First-principles data

Within PET-OMat-S (machine-learned potential), BaTa$_{2}$P$_{2}$ (I4/mmm) is found to have an elastic constant C44 of 41.79 GPa and a Poisson's ratio (Hill average) of 0.343.
SrNiSeO$_{6}$ (P312) was studied in SG4, where its lowest optical phonon at the zone centre (negative if imaginary) equals 122.5 cm⁻¹.
Au$_{3}$Ag$_{4}$ (Immm) was studied in EAM (force field), where its volume equals 16.8 Å³/atom.
In experiments on Y2S3 (monoclinic, P21/m), the band gap is 2.58 eV. Y$_{2}$S$_{3}$ (P$\bar{3}$m1) was studied in HSE06, where its calculated smallest direct gap equals 3.042 eV.
Within r²SCAN, Fr$_{2}$NaGaF$_{6}$ (Fm$\bar{3}$m) (at the lattice parameters of Fr$_{2}$NaInF$_{6}$) is found to have a calculated smallest direct gap of 6.446 eV.
Hf$_{5}$Te (C2/m) was studied in PBEsol, where its volume equals 21.5 Å³/atom.
Ir$_{4}$Ga$_{3}$Zn (P4/mmm) was studied in LDA, where its volume equals 13.4 Å³/atom.
TaSn (P6/mmm) was studied in PBEsol, where its resistivity times mean free path, ρλ (along c) equals 45.31 10⁻¹⁶ Ω m².
Within HSE12+SOC, CaAg$_{2}$GeSi (I4mm) is found to have a density of states within about 0.2 eV of the Fermi level of 0.244 states/eV per atom.
ordered Ti$_{0.5}$Zr$_{0.5}$S$_{0.5}$Se$_{1.5}$ (P1) was studied in rVV10, where its highest zone-centre vibration of the computed cell equals 303.9 cm⁻¹.
Ta$_{2}$GeP (Pc) was studied in r²SCAN, where its mean distance from Ge to its 6 nearest neighbours equals 2.594 Å and its mean distance from P to its 6 nearest neighbours equals 2.573 Å.
Within PBEsol, BaAl2O4 (Ama2) (-1% biaxial strain in the (001) plane) is found to have a static dielectric constant of 10.2.